Calculations on a surface N atom (bonded to 5 Ti, and to B of the adsorbate; 0.1 Å above the adsorbate-free surface's top heavy atom) beside intact adsorbed BMe3 on clean (100) surface of TiN (adsorbed at a surface density of 0.86 × 10¹⁴ per cm²) with r²SCAN+rVV10 yield a shortest N–Ti bond of 2.16 Å, a length of the longest nitrogen–titanium bond of 2.26 Å and a distance from surface N to the bonded B atom of the adsorbate of 1.69 Å.